Computed values

## dissociation of adsorbed CH$_2$CCHCHCHCHCC into adsorbed CCHCHCHCHCC and CH$_2$ on the (101) surface of θ-CuAl$_2$, Al/Cu-terminated
rev-vdW-DF2 results
remark: this method missed its lab check; a much lower path may exist
activation energy from the adsorbed reactant: 1.66 eV